{"formula": "AuCAs", "sg": "P-1", "xc": "r2SCAN+rVV10", "theoretical density [g cm⁻³]": 9.54, "ΔE vs. competing phases [meV/atom]": 66, "atomization energy per atom [eV/atom]": 4.81, "electronic DOS g(EF) [per eV per atom]": 0.20}
{"formula": "FeGeTe3", "sg": "Pmn21", "xc": "r2SCAN+rVV10", "theoretical density [g cm⁻³]": 7.00, "ΔE vs. competing phases [meV/atom]": 44, "atomization energy per atom [eV/atom]": 3.34}
{"formula": "Ti3Sb4", "sg": "C2/m", "case": "no spin", "xc": "r2SCAN+rVV10", "theoretical density [g cm⁻³]": 6.80, "atomization energy per atom [eV/atom]": 4.13, "electronic DOS g(EF) [per eV per atom]": 0.843}
{"formula": "As2TeSe2", "sg": "P21/c", "xc": "r2SCAN+D4", "theoretical density [g cm⁻³]": 5.15, "ΔE vs. competing phases [meV/atom]": -3}
{"formula": "Cu4SiO6", "sg": "C222", "xc": "r2SCAN+U", "theoretical density [g cm⁻³]": 5.22}
{"formula": "ZrNbWN5", "sg": "P21/c", "xc": "r2SCAN", "theoretical density [g cm⁻³]": 6.85, "atomization energy per atom [eV/atom]": 6.53}
{"formula": "calcium arsenide", "sg": "R-3c", "xc": "r2SCAN", "theoretical density [g cm⁻³]": 2.89, "ΔE vs. competing phases [meV/atom]": 45, "atomization energy per atom [eV/atom]": 3.73, "measured": "Ca3As2 (phase not stated): density = 3.031 g/cm³ (298 K)"}
{"formula": "SrMnO2(SO4)", "sg": "P-1", "xc": "r2SCAN+U", "theoretical density [g cm⁻³]": 4.32, "ΔE vs. competing phases [meV/atom]": 75}
{"formula": "BaMnSb2", "sg": "I4/mmm", "xc": "r2SCAN", "theoretical density [g cm⁻³]": 5.84, "atomization energy per atom [eV/atom]": 3.40}
{"formula": "MnP-type vanadium arsenide", "sg": "Pnma", "case": "no spin", "xc": "r2SCAN", "theoretical density [g cm⁻³]": 6.90, "atomization energy per atom [eV/atom]": 4.34, "electronic DOS g(EF) [per eV per atom]": 0.407, "measured": "VAs (Pnma): density = 6.28 g/cm³"}
{"formula": "CsYMo2O8", "sg": "Pccm", "xc": "r2SCAN+rVV10", "theoretical density [g cm⁻³]": 4.77, "ΔE vs. competing phases [meV/atom]": -53, "atomization energy per atom [eV/atom]": 6.01}
{"formula": "SrCaAgF5", "sg": "P4/nmm", "xc": "r2SCAN", "theoretical density [g cm⁻³]": 4.75, "ΔE vs. competing phases [meV/atom]": 25, "atomization energy per atom [eV/atom]": 4.84}
{"formula": "GeSeS", "sg": "Cc", "xc": "r2SCAN+rVV10", "theoretical density [g cm⁻³]": 4.03, "ΔE vs. competing phases [meV/atom]": 4, "atomization energy per atom [eV/atom]": 3.63, "measured": "GeSeS (α): density = 4 g/cm³"}
{"formula": "LiAgGeO2", "sg": "Cm", "xc": "r2SCAN", "theoretical density [g cm⁻³]": 6.42, "ΔE vs. competing phases [meV/atom]": 48, "atomization energy per atom [eV/atom]": 4.31, "electronic DOS g(EF) [per eV per atom]": 0.07}
{"formula": "ZrAu2AsP", "sg": "Pmmn", "xc": "r2SCAN+rVV10", "theoretical density [g cm⁻³]": 11.07, "ΔE vs. competing phases [meV/atom]": 46, "atomization energy per atom [eV/atom]": 4.63, "electronic DOS g(EF) [per eV per atom]": 0.29}
{"formula": "GaNb3N6", "sg": "Pna21", "xc": "r2SCAN", "theoretical density [g cm⁻³]": 6.07, "ΔE vs. competing phases [meV/atom]": 107, "atomization energy per atom [eV/atom]": 5.97}
{"formula": "SrCuO3", "sg": "Pm-3m", "xc": "r2SCAN", "theoretical density [g cm⁻³]": 5.88, "ΔE vs. competing phases [meV/atom]": 129, "atomization energy per atom [eV/atom]": 4.37, "electronic DOS g(EF) [per eV per atom]": 0.51}
{"formula": "CdGa6GeAs8", "sg": "F-43m", "xc": "r2SCAN+rVV10", "theoretical density [g cm⁻³]": 5.35, "ΔE vs. competing phases [meV/atom]": 48, "atomization energy per atom [eV/atom]": 3.32, "electronic DOS g(EF) [per eV per atom]": 0.04}
{"formula": "CoTiW2S6", "sg": "Cmcm", "xc": "r2SCAN+rVV10", "theoretical density [g cm⁻³]": 6.80, "ΔE vs. competing phases [meV/atom]": 46, "atomization energy per atom [eV/atom]": 5.50, "electronic DOS g(EF) [per eV per atom]": 0.19}
{"formula": "Ba2Ge", "sg": "Pnma", "xc": "r2SCAN", "theoretical density [g cm⁻³]": 4.92, "ΔE vs. competing phases [meV/atom]": -66, "atomization energy per atom [eV/atom]": 3.29}
{"formula": "Sr3Cu2O4", "sg": "Cmcm", "xc": "r2SCAN", "theoretical density [g cm⁻³]": 5.60, "ΔE vs. competing phases [meV/atom]": 93, "atomization energy per atom [eV/atom]": 4.84, "electronic DOS g(EF) [per eV per atom]": 0.13}
{"formula": "Bi4Te5", "sg": "P-3m1", "xc": "r2SCAN+rVV10", "theoretical density [g cm⁻³]": 7.76, "ΔE vs. competing phases [meV/atom]": 0, "atomization energy per atom [eV/atom]": 2.77, "electronic DOS g(EF) [per eV per atom]": 0.02}
{"formula": "Zn2BeO3", "sg": "Cmc21", "xc": "r2SCAN", "theoretical density [g cm⁻³]": 5.28, "ΔE vs. competing phases [meV/atom]": 21, "atomization energy per atom [eV/atom]": 4.61}
{"formula": "monoclinic vanadium trioxide", "xc": "r2SCAN+U", "theoretical density [g cm⁻³]": 4.91, "measured": "V2O3 (corundum, R-3c): density = 4.87 g/cm³ (given as specific gravity)"}